Q: What does DFT (r2SCAN) give for Cd-site Os (Os_Cd) in cadmium(II) telluride (spin-polarized, total moment 1 μB at charge state +1 and 2 μB at charge state 0) (remark: the spin is unsure; from an extrapolated curve; such barriers missed their lab check, and real ones can be far lower)?
A: The classical capture barrier from the configuration-coordinate curves (electron capture at charge +1) is 0.08 eV and the classical capture barrier from the configuration-coordinate curves (hole capture at charge 0) is 0.44 eV.

Task: estimate the rev-vdW-DF2 result for ZnCl2 adsorbed on W(110) (remark: this method missed its lab check on binding energies; some starts fell apart, so it may be short-lived).
Answer: harmonic free energy of adsorption at 10 Pa (200 °C) -1.09 eV, harmonic free energy of adsorption at 10 Pa (300 °C) -0.86 eV and harmonic free energy of adsorption at 10 Pa (400 °C) -0.64 eV

Q: What does rev-vdW-DF2 give for CH3CH(CH3)NCHCH3 adsorbed on Ni/Si-terminated NiSi(010) (axes b < a < c)?
A: The shortest bond from adsorbate C to surface Si is 1.95 Å, the shortest bond from adsorbate N to surface Si is 1.79 Å, the shortest bond from adsorbate N to surface Ni is 2.28 Å, the C-C bond length within the adsorbate is 1.53 Å and the longest C-N bond length within the adsorbate is 1.51 Å.

Q: What does r2SCAN + transition-state theory give for substitutional Cl on the O site in amorphous In-Ga-O (In:Ga = 1:2) (per-site values, averaged) (remark: a learned potential made the glass; not checked against measurements; a lower hop is often missed; one hop doesn't show how mobile it is)?
A: The log10 of the lowest-barrier hop's rate per second (charge +1, Cl moves to another place, at 100 °C) is -12.0, the log10 of the lowest-barrier hop's rate per second (charge +1, Cl moves to another place, at 250 °C) is -4.6 and the log10 of the lowest-barrier hop's rate per second (charge +1, Cl moves to another place, at 400 °C) is -0.5.

Q: What does DFT (r2SCAN) give for vacancy-mediated Ir diffusion in orthorhombic titanium disilicide [Fddd] (substitutional on the Ti site, paired with V_Ti, lattice parameters a < b < c)?
A: The Bader charge of Ir (in the lowest state) is -1.34 e, the magnetic moment of Ir (in the lowest state) is 0 μB, the relaxation volume (in the lowest state) is -8.8 Å³, the shortest Ir-Si distance (in the lowest state) is 2.51 Å and the shortest Ir-Ti distance (in the lowest state) is 3.19 Å.

Q: What does DFT (r2SCAN) give for nickel at the (0001)/(0001) ruthenium–titanium coincidence interface (energetically most stable site, one solute per 1.01 nm², matched 16:13 in surface cells, 13.9° rotated, Ti at 2.2% and 2.2% strain) (remark: an idealized interface, with no sites tried inside the Ti)?
A: The shortest Ni-Ti distance from the solute is 2.27 Å, the shortest Ni-Ru distance from the solute is 2.49 Å, the Hirshfeld magnetic moment of the Ni solute is 0.00 μB and the Voronoi volume of the Ni solute is 12.7 Å³.

Q: What does DFT (r2SCAN) give for CdTe (F-43m) with Br on 3.12% of the Te sites (4.5×10²⁰ cm⁻³) (periodic array of neutral dopants, at the undoped r2SCAN+rVV10 lattice) (remark: not checked against measurements; rough, as the carriers share unlike valleys)?
A: The mean linear lattice strain if the cell were freed is 0.166 %, the linear lattice strain per dopant density is 3.68 Å³ and the calculated change in the band gap from the dopants' lattice strain alone is -0.016 eV.

Q: What does PBEsol ΔSCF on r2SCAN geometries give for an O atom (bonded to 2 Zr at 2.17 to 2.28 Å, 1 Hf at 2.21 Å and 1 La at 2.54 Å; bonded to the added La; 4.0 Å into the orthorhombic Hf0.5Zr0.5O2 from the electrode's outer plane that the polarization points towards) at La on Hf's site (2.4 Å into the orthorhombic Hf0.5Zr0.5O2 from the electrode's outer plane that the polarization points towards) in a stack of orthorhombic Hf0.5Zr0.5O2 film between (001)-oriented tungsten electrodes (remark: atoms' shifts narrowly missed their lab check; one small model of the interface; the oxide's binding energies are probably too high)?
A: The core-level O 1s binding energy (from the Fermi level, calibrated to one measured line) is 531.02 eV.